Simulation summary

Calculations on the gas-phase reaction Si(nPr)4 → Si(nPr)3 + nPr with ωB97M-V//PBE0-D3(BJ) yield a bond dissociation energy at 298 K (as an enthalpy) of 379.4 kJ/mol, a Gibbs free energy of reaction at 298 K and 1 bar of 316 kJ/mol, a Gibbs free energy of reaction at 500 K and 1 bar of 270 kJ/mol and a Gibbs free energy of reaction at 700 K and 1 bar of 225 kJ/mol.

With DFT-r2SCAN, we obtain for Nb-site La at the energy barrier top for 1/2[11̄1] shear on (110) in Nb (Im3̄m) (remark: not checked against measurements) a segregation energy at the site closest to the fault plane (negative = bound) of -0.466 eV and a change in fault energy per 1% of sites, estimated for a dilute random solid solution of -7.9 mJ/m².

With r²SCAN+rVV10, we obtain for a surface Ru atom (bonded to 9 Ru, and to Cl of the adsorbate; level with the adsorbate-free surface's top heavy atom; one of 7 alike) beside the adsorbed product of the step MoOCl4 → MoOCl3* + Cl* on clean Ru(0001) surface (coverage 0.99 per nm²) (remark: the product may have lower forms) a shortest Ru–Ru bond length of 2.59 Å, a longest Ru–Ru bond length of 2.75 Å and a length of the Ru-Cl bond to the adsorbed species of 2.63 Å.

With PBEsol on r²SCAN geometries, we obtain for an extra Mo atom in amorphous Si4O5N2 (Fermi level at mid-gap) (remark: not checked against measurements; a learned potential made the glass; no lower charge was tried) a stable charge state q of 0.00 e.

Calculations on BaMg₂Ge₂ (I4/mmm) (r2SCAN structure) with r²SCAN + spin-orbit coupling yield a resistivity–mean free path product for transport along a, constant-λ approximation of 65.0 ×10⁻¹⁶ Ω m², a product of bulk resistivity and electron mean free path for current along c, with constant mean free path of 60.7 ×10⁻¹⁶ Ω m² and a ratio λ/⟨σ⟩ of mean free path to direction-averaged conductivity (constant λ) of 63.5 ×10⁻¹⁶ Ω m².

Calculations on the band of the skeletal bend at C bonded to three C and Hf (mixed with the C-C stretch of CH3 bonded to C; 4 modes per cell) at the reacting site after the step O-H* + Hf(MeCp)2Me(OMe) → O-Hf(MeCp)2(OMe)* + CH4 on SiO₂(101) (α-cristobalite, 4.9 single silanols/nm²) (1.6 nm² cell) with r²SCAN+rVV10 (remark: not checked against measurements; the product may have lower forms) yield a per-cell infrared absorption intensity for light polarized normal to the surface of 1.3 km/mol.

Calculations on Te on As's site at the intrinsic stacking fault on (111) in AlAs (F-43m) (charge +1) with PBEsol on r²SCAN geometries (remark: not checked against measurements) yield a dopant segregation energy at the site closest to the fault plane, taken from the side of the polar fault with the lower dopant energy, negative values meaning segregation is favored of 0.017 eV and a dopant segregation energy at the most favorable site near the fault, taken from the side of the polar fault with the lower dopant energy, negative values meaning segregation is favored of -0.005 eV.

With LC-ωPBE-D3(BJ)/SMD//B3LYP-D4, we obtain for the oxidation of the Si–Si bond in the silicon cluster model SiH(SiH₃)₂–SiH₃ by aqueous peracetic acid (3 further explicit waters, etchant at 1 mol/L, one-step oxidation) (remark: this method missed its lab check; the change with temperature is unreliable) a log10(k_Eyring/s⁻¹) per bond at 80 °C with 1 mol/L etchant of -7.2.

With PBE0-D3(BJ) on r²SCAN+rVV10 geometries, we obtain for one HCl molecule in amorphous phase of Si₄O₅N₂ (at one cell's lowest site, centred 2.72 Å from the nearest atom of the undisturbed glass, closest contact H to O 2.23 Å) (remark: not checked against measurements; a learned potential made the glass; for the intact gas, which may also react with the glass) a dissolution energy (referenced to the free gas, negative if favorable) of -0.18 eV.

With DFT-r2SCAN, we obtain for an O atom (bonded to 3 Ga and 1 Zn; 2.39 Å from the defect) at an O vacancy (charge 0; the missing O was bonded to 3 Ga; nearest metals Ga at 1.5 Å, Ga at 1.7 Å, Ga at 2.3 Å, Ga at 3.1 Å and Zn at 3.1 Å) in non-crystalline In–Ga–Zn oxide with [In]:[Ga]:[Zn] = 1:4:1 (remark: such values missed their lab check; a learned potential made the glass; the sign means little, as η is near 1) a ¹⁷O quadrupole coupling C_Q (eQV_zz/h) of 3.23 MHz and an EFG tensor asymmetry of 0.96.

Calculations on copper at an interstitial site in Ta₂AlC (P6₃/mmc) with RPBE on r²SCAN geometries (remark: not checked against measurements) yield a solution energy of Cu relative to bulk Cu of 0.81 eV.

With optB88-vdW//r²SCAN+rVV10, we obtain for the reaction OH* + CF3C2H4SH → C3H4F3S* + H2O on amorphous HfO₂ surface with an OH density of 6.7 nm⁻² (1.19 nm² cell) (remark: not checked against measurements; one patch of a glass that a learned potential made) an adsorbed-product state energy with respect to the isolated reactants of -0.97 eV, a reaction energy between isolated reactants and isolated products of 0.57 eV and an energy cost of desorbing the volatile by-product of 1.55 eV.

Calculations on half-Heusler MgPtSb (F4̄3m) (r2SCAN structure) with HSE06 + Boltzmann transport with a constant mean free path (remark: not checked against measurements) yield a transverse Lorentz-force magnetoresistance Δρ/ρ (mean over three axes, B × MFP = 100 T nm) of 0.83 %, a transverse Lorentz-force magnetoresistance Δρ/ρ (mean over three axes, B × MFP = 1000 T nm) of 21 %, a longitudinal orbital MR (three-axis average, field × mean free path = 100 T nm) of 1.1 % and a longitudinal orbital MR (three-axis average, field × mean free path = 1000 T nm) of 19 %.

With ωB97M-V//ωB97X-D3(BJ), we obtain for the gas-phase electron-impact dissociative ionization e + WF₅(NH₂) → WF₄(NH₂)⁺ + F + 2e (remark: not checked against measurements) a thermodynamic threshold energy at 0 K of 12.86 eV.

Calculations on the boron–krypton neutral-atom pair in isolation (lowest electronic state found, relative to the separate atoms) with scalar-relativistic CCSD(T) (remark: not checked against measurements) yield an interaction energy at a separation of 0.125 Å of 8573.2 eV, an interaction energy at a separation of 0.15 Å of 6186.0 eV, an interaction energy at a separation of 0.2 Å of 3551.8 eV, an interaction energy at a separation of 0.25 Å of 2268.3 eV, an interaction energy at a separation of 0.3 Å of 1563.2 eV and an interaction energy at a separation of 0.35 Å of 1106.8 eV.

Calculations on methoxo(methyl)bis(methylcyclopentadienyl)hafnium adsorbed on a full inhibitor layer of pyridine (bound by pyridine → C5H4N* + ½ H2; 4.7 per nm²) on clean Cu(111) surface (1.48 nm² cell) with transition-state theory on rev-vdW-DF2//r²SCAN+rVV10 (remark: not checked against measurements; with estimated vibrations) yield a log10 of the rate constant for non-dissociative desorption in s⁻¹ at 150 °C of 12.9.